Simulation summary

Task: estimate the PBE+D3 result for an isolated sheet of orthorhombic AgF2 (1 ML).
Answer: work function 7.13 eV